First-principles data

Compound, Symmetry, System, Theory, Remark, Result
c-boron arsenide, -, "Ta in an interstitial position, +1 charge state, 1 × 10²⁰ defects per cm³, at 300 K within the relaxation time approximation, excluding scattering by free carriers", HSE06 (partly with r²SCAN force constants) + T-matrix and Boltzmann transport, "the same calculation in r2SCAN missed its lab check on dopants that give free carriers; from a small supercell, whose images affect the defect strongly", phonon frequency (below which 50% of the heat is carried) 1.1 THz; phonon mean free path (below which 50% of the heat is carried) 1300 nm
Cl substituting for Co at the coincidence interface of Si-terminated CoSi2(111) with Ti(0001), -, "solute coverage 1 atom per 0.86 nm², 7:12 coincidence cell, 10.9° rotation, Ti strained -2.2% and -2.2%", r2SCAN, "not checked against measurements; an idealized interface, with no sites tried inside the Ti; the partner has distorted; the fracture surfaces are metastable; a lower, rearranged form isn't counted; the host has moments that may be an artifact; the interface was relaxed in a higher electronic state; the conductor would break within itself first", free-surface segregation energy from a substitutional site in bulk CoSi2 (negative if bound) (solute on the CoSi2 fracture surface) -4.04 eV
gaseous In(OSiH3)⁺, -, "doublet, cation of: (siloxo)indium", ωB97X-D3(BJ), -, Hirshfeld charge on the In atom 1.00 e; Hirshfeld charge on the siloxo ligand 0.00 e; Hirshfeld spin population on the In atom 0.57; Hirshfeld spin population on the siloxo ligand 0.42
amorphous Ga-Zn oxide (Ga:Zn = 1:2), -, "O atom (bonded to 4 Zn; 3.73 Å from the defect) at an O vacancy holding one H (charge -1; as H on metal; the missing O was bonded to 2 Ga and 1 Zn; nearest metals Zn at 1.6 Å, Ga at 1.8 Å, Zn at 3.0 Å, Ga at 3.2 Å and Zn at 3.3 Å)", HSE06 on r²SCAN geometries, "such values missed their lab check; a learned potential made the glass; metals trap two of the electrons, and in HSE06 such forms are almost never as stable as charge +1", quadrupole coupling C_Q of ¹⁷O -2.00 MHz
In4Rh2Sc5, Pbam, r2SCAN-optimized geometry with lattice parameters c < a < b, PBEsol + Boltzmann transport with a constant mean free path, not checked against measurements, "transverse orbital magnetoresistance Δρ/ρ (averaged over three axes, with field times mean free path at 100 T nm) 2.6 %; transverse orbital magnetoresistance Δρ/ρ (averaged over three axes, with field times mean free path at 1000 T nm) 50 %; longitudinal orbital magnetoresistance Δρ/ρ (averaged over three axes, with field times mean free path at 100 T nm) 1.2 %; longitudinal orbital magnetoresistance Δρ/ρ (averaged over three axes, with field times mean free path at 1000 T nm) 17 %"
c-silicon, -, "B substitutional complexed with Cr in an interstitial position, charge 0, spin 5/2, about C3v symmetry, nucleus: Si with 4 Si at 2.34 to 2.46 Å and 1 Cr at 2.48 Å, 2.48 Å from the atom with the most spin, mean of 3 alike", r²SCAN on HSE06 geometries, -, net spin on the atom (in its Voronoi cell) 0.126 electrons
"indium zinc oxide (amorphous, 1 In per 2 Zn)", -, "O atom (neighbours Zn at 1.89 Å (which has 4 O), Zn at 1.89 Å (4 O), In at 2.03 Å (5 O); 2.69 Å from the defect) at an O vacancy holding one H (charge +1; as H on metal; the missing O was bonded to 1 In and 3 Zn; nearest metals Zn at 1.6 Å, Zn at 2.3 Å, In at 2.3 Å, Zn at 2.9 Å and Zn at 3.6 Å)", r2SCAN, "not checked against measurements; a learned potential made the glass; includes a lasting rearrangement of the glass; without the cell's charged background, about 0.2 eV higher per unit of positive charge; with the core hole its sign may differ", initial-state O 1s binding-energy shift (relative to its element's mean in the defect-free film) -0.26 eV; initial-state O 1s binding-energy shift (relative to the same atom without the defect) -0.26 eV
scission of surface-bound CH2C(CH2)N into surface-bound CH2CN and CH2 on Cu(111), -, -, optB88-vdW//rev-vdW-DF2, not checked against measurements, reaction energy (each species adsorbed separately) 0.78 eV
hexagonal gallium(III) nitride, -, "substitutional Ni on the Ga site, charge -1, spin 1, about C1 symmetry, nucleus: Ga with 4 N at 1.90 to 1.96 Å, 3.17 Å from the atom with the most spin", DD-PBE0 on HSE06 geometries, the isotropic part lacks core polarization, isotropic ⁶⁹Ga hyperfine coupling a 12.6 MHz; axial ⁶⁹Ga hyperfine coupling b (A∥ = a + 2b) 1.02 MHz
monoclinic hafnia, -, "substitutional Ti on the Hf site, charge -1, spin 1/2, about C1 symmetry, nucleus: Hf with 7 O at 2.05 to 2.26 Å, 3.4 Å from the atom with the most spin", DD-PBE0 on HSE06 geometries, -, net spin on the atom (in its Voronoi cell) 0.003 electrons
P in place of one Pt atom 2.3 Å below the Pt(111) surface, -, P relaxes off the site, rev-vdW-DF2, -, height of P above the clean surface's top atoms -0.96 Å; displacement of P from the lattice site 1.67 Å; distance from P to the nearest Pt 2.17 Å; Bader charge of P 0.75 e; largest displacement of a host atom 1.03 Å
"indium gallium oxide (amorphous, 1 In per 2 Ga)", -, "O atom (bonded to 2 In and 2 Ga at 1.92 to 2.40 Å), defect-free, melt-quenched sample 2", HSE06 on r²SCAN geometries, such values missed their lab check; a learned potential made the glass, quadrupole coupling C_Q of ¹⁷O 1.82 MHz
CpTiCl3* + AlH3* → CpTiCl2* + AlH3Cl* on the Al-terminated Al3Ti(110) surface, -, -, RPBE//rev-vdW-DF2, "only an estimate, as no saddle converged", activation barrier from the separately adsorbed reactants 0.77 eV
ZrO2 (polar orthorhombic Pca2₁) doped with Sr on 3.12% of the cation sublattice and charge-balanced by vacancies on 1.56% of O sites, -, "(001) layer under equibiaxial strain of +1%, one Zr31SrO63 special quasi-random cell, domain-wall-free switching through Pbcm with oxygen displaced across the cation layers", r²SCAN+rVV10, not checked against measurements, "switching barrier 132.5 meV per formula unit; energy of the reversed state relative to the start, with the dopants left in place -0.1 meV per formula unit; spontaneous polarization (half the charge switched along c) 65.9 μC/cm²"
Ir(111) slab with a p(2×2) array of O adatoms in threefold fcc positions (¼ monolayer), -, "C atom (bonded to O and Co; one of 6 alike) of intact adsorbed dicobalt hexacarbonyl tert-butylacetylene, adsorbed at an areal density of 0.98/nm²", PBEsol ΔSCF on r²SCAN+rVV10 geometries, "not checked against measurements; at best metastable, as a reacted form is lower", "core-level C 1s binding-energy shift (relative to C bonded to O and Co in gaseous CCTBA, after adding the adsorbate-free surface's work function) -1.14 eV"
"Fe–Tc pair (neutral atoms, isolated)", -, "lowest-energy electronic solution found, vs. two non-interacting atoms", scalar-relativistic CCSD(T), not checked against measurements, interaction energy (1.3 Å apart) 18.27 eV; interaction energy (1.4 Å apart) 9.449 eV; interaction energy (1.6 Å apart) 2.116 eV
a 6-atom W cluster on bare α-MoO3(010), -, lowest flat-lying form, r²SCAN+rVV10, "the flat form may be barely stable, or a saddle; the flat form isn't level", shortest W-W distance within the cluster 2.53 Å; shortest distance to a surface O atom 1.87 Å; net Bader charge on the cluster 6.31 e; net Hirshfeld spin moment on the cluster 0.6 μB; adhesion energy against the free cluster frozen in this shape (positive if bound) 20.77 eV
In-substituted AlN in the rocksalt structure (In cation-site fraction 50%), -, "fully relaxed Al24In24N48 supercell, one special quasi-random structure", r²SCAN+rVV10, not checked against measurements, lattice constant a 4.398 Å
amorphous indium gallium zinc oxide (In:Ga:Zn = 2:1:3 in atomic ratio) with interstitial oxygen, -, "at a site where it rests at charge 0 as a peroxide ion, with O bonded to Zn at 2.14 Å, In at 2.27 Å, In at 2.34 Å, and O bonded to Zn at 2.06 Å, Zn at 2.07 Å, Ga at 2.23 Å, Fermi level at the conduction band minimum, against ½O2", HISS, "a learned potential made the glass; not checked against measurements, and a related check on crystals missed; one site in one model", formation energy (charge 0) -0.15 eV
TS of the silylation TiCl4(g) + SiH2Cl2(g) → Ti(SiHCl2)Cl3(g) + HCl(g), -, singlet pathway, ωB97X-D3(BJ), -, H-Cl distance (forming bond) 1.42 Å; H-Cl Mayer bond order (forming bond) 0.58
a-SiO2 (4.1 OH/nm²), -, "etch step (*O)Si(OH)3 + H2O(g) → *OH + Si(OH)4(g) (H2O breaking the last Si-O back bond, with a neighbouring group of the surface as the proton's relay; once the site has reacted with 2 H2O), at the Si atom initially coordinated to four O atoms at 1.62, 1.63, 1.63 and 1.63 Å, breaking the 1.63 Å bond, 1.45 nm² supercell", transition-state theory on r²SCAN+rVV10, "this method missed its lab check on barriers; one patch of a glass that a learned potential made; one site of one small amorphous model; the surface is metastable, as it has a lower form", "log10 of the rate of crossing the barrier in s⁻¹ (from the gas at 1 Torr, per free site, 250 °C) -8.1; log10 of the rate of crossing the barrier in s⁻¹ (from the gas at 1 Torr, per free site, 600 °C) -4.7; log10 of the rate constant of crossing the barrier in s⁻¹ (from the adsorbed state, 25 °C) -15.4; log10 of the rate constant of crossing the barrier in s⁻¹ (from the adsorbed state, 250 °C) -4.1; log10 of the rate constant of crossing the barrier in s⁻¹ (from the adsorbed state, 600 °C) 1.8"
"SiMe3(NMe2) adsorbed on fluorinated β-Ga2O3(010), with 2.9 terminal F and 8.7 bridging F per nm²", -, associative (non-dissociative) adsorption at 0.73 nm⁻², ωB97M-V//r²SCAN+rVV10, "not checked against measurements; the surface is metastable, as it has a lower form", adsorption energy (negative if bound) -1.85 eV
"O–Xe pair (neutral atoms, isolated)", -, "lowest-energy electronic solution found, vs. two non-interacting atoms", scalar-relativistic MP2, not checked against measurements, interaction energy (1.1 Å apart) 43.40 eV; interaction energy (1.2 Å apart) 25.23 eV; interaction energy (1.3 Å apart) 14.27 eV; interaction energy (1.4 Å apart) 7.771 eV; interaction energy (1.5 Å apart) 4.004 eV; interaction energy (1.6 Å apart) 1.900 eV
"gallium zinc oxide (amorphous, 1 Ga per 1 Zn)", -, "O atom (bonded to 1 Ga and 3 Zn; 2.75 Å from the defect) at interstitial H (charge -1; as a hydroxyl; nearest metals Ga at 2.2 Å, Ga at 2.4 Å, Zn at 2.4 Å, Zn at 2.6 Å and Zn at 2.7 Å)", LAK on r²SCAN geometries, "such values missed their lab check; a learned potential made the glass; metals trap two of the electrons, and in HSE06 such forms are almost never as stable as charge +1; includes a lasting rearrangement of the glass", quadrupole coupling C_Q of ¹⁷O -2.62 MHz
Si_C defect near the polar-face SiO2/4H-SiC interface, -, "Si-coordinated site (CN = 4) in 4H-SiC, d = 6.4 Å from interface 1, (0001) Si face in contact with SiO2", HISS, one site in one model; the same calculation in HSE06 missed its lab check, transition level above valence band of 4H-SiC (+1/0) 0.45 eV
zinc-blende aluminum arsenide, -, "As antisite on the Al site, most stable geometry for each charge state", r2SCAN, not checked against measurements, transition level above valence band (+2/+1) 0.38 eV; pressure coefficient of the transition level's height above the valence band (+2/+1) 18 meV/GPa; pressure coefficient of the transition level's depth below the conduction band (+2/+1) -37 meV/GPa
p-OSG (SiCOH) with 2 CH3 per 3 Si (cell composition Si27C18O45H54), -, "one HF molecule, at the bottleneck of one simulation cell, centered 2.26 Å from the nearest atom of the unperturbed glass, shortest guest–host contact H···H 2.10 Å", PBE0-D3(BJ) on r²SCAN+rVV10 geometries, "not checked against measurements; the glass is a bond-switching model; one of the path's saddles is unconfirmed, so the barrier may be too low; a lower path may be missing", "barrier to permeation (highest point of the easiest path through the glass, relative to the free gas) -0.22 eV; barrier to diffusion (highest point of the easiest path through the glass, relative to the lowest site) 0.25 eV"
gaseous IrF(CO)⁻, -, anion of: carbonylfluoroiridium, ωB97M-V//ωB97X-D3(BJ), -, ground-state spin multiplicity 2
clean GaAs (110) facet, -, "reaction Zn(CH3)2(g) → ZnCH3* + CH3* (dissociative adsorption; ZnCH3 goes to the As atom and CH3 to the Ga atom) at two bonded surface atoms (bare Ga and bare As), A = 1.35 nm² per surface cell", ωB97M-V//r²SCAN+rVV10, not checked against measurements, adsorption energy before reaction (negative if bound) -0.50 eV; reaction energy (from the separated reactants to the product) -1.42 eV
SiCl3N(C(CH3)(NCH3))(CH3)* → SiCl2N(C(CH3)(NCH3))(CH3)* + Cl* on the Si-terminated CoSi2(111) surface, -, -, optB88-vdW//rev-vdW-DF2, "the same calculation in rev-vdW-DF2 missed its lab check; a lower, chelated state may have been missed; the saddle is mainly another motion than the bond's breaking", activation barrier from the adsorbed reactant 0.78 eV
Ru2Al3, I4/mmm, off-center Cl on Ru's site, LAK + defect scattering theory, not checked against measurements, residual resistivity in the dilute limit (averaged over directions) 65.2 μΩ cm per at.%
InGaZnO4 quenched into the amorphous state at 270 K ps⁻¹, -, "In atom (neighbours O at 2.13, 2.15, 2.19 and 2.21 Å; nearest metal Zn at 3.01 Å; 1.92 Å from the defect) with the most spin in its sphere at an O vacancy (charge +1; the missing O was bonded to 1 In and 2 Zn; nearest metals Zn at 1.7 Å, In at 1.9 Å, Zn at 2.3 Å, In at 3.3 Å and Zn at 3.3 Å)", r2SCAN, not checked against measurements; a learned potential made the glass; it may ionize in a larger cell; this method's Ga and In couplings were 30 to 70% too small in two measured radicals; the isotropic part lacks core polarization; this form is never the stable one in HSE06, isotropic ¹¹⁵In hyperfine coupling 3836 MHz; principal ¹¹⁵In hyperfine value (smallest in size) 3760 MHz; principal ¹¹⁵In hyperfine value (middle in size) 3765 MHz; principal ¹¹⁵In hyperfine value (largest in size) 3984 MHz